- Cu3NbSe3S (R3m): r2SCAN ΔE_hull 0.0 meV per atom, cohesive energy 4.22 eV per atom, mass density 5.17 g/cm3
- BaCaTaN3 (Cmcm), holes: r²SCAN + spin-orbit coupling 600 K Seebeck coefficient when doped to 1e+18 carriers per cubic centimeter 765 μV K⁻¹, 600 K Seebeck coefficient when doped to 1e+19 carriers per cubic centimeter 567 μV K⁻¹, 600 K Seebeck coefficient when doped to 1e+20 carriers per cubic centimeter 370 μV K⁻¹, 600 K Seebeck coefficient when doped to 1e+21 carriers per cubic centimeter 182 μV K⁻¹
- PdGeF6 (R-3): r2SCAN heat capacity per unit mass at constant volume and 298 K 0.551 J/g·K
- ZnCo2SbO6 (P1): r²SCAN+U Zn RMS displacement per axis at 298 K 0.083 Å, Co RMS displacement per axis at 298 K 0.069 Å, Sb RMS displacement per axis at 298 K 0.061 Å, O RMS displacement per axis at 298 K 0.078 Å